At the harmonic transition-state theory on optB88-vdW//rev-vdW-DF2 level, the reaction Ru(cymene)(tmm)* → Ru(cymene)* + tmm* on Ru(0001) precovered with 3.8 NH per nm² (1.59 nm² cell, cymene: p-cymene, tmm: trimethylenemethane) (remark: the same calculation in rev-vdW-DF2 missed its lab check on clean surfaces' barriers; the path may rise further; only an estimate, as no saddle converged; may be too fast, as any rise to the separated fragments isn't counted) shows a log10 of the forward rate constant in s⁻¹ (200 °C) of -0.1, a log10 of the forward rate constant in s⁻¹ (300 °C) of 2.2, a log10 of the forward rate constant in s⁻¹ (400 °C) of 3.8 and a log10 of the reaction probability per collision from the gas (300 °C, if the layer doesn't block it) of -7.9.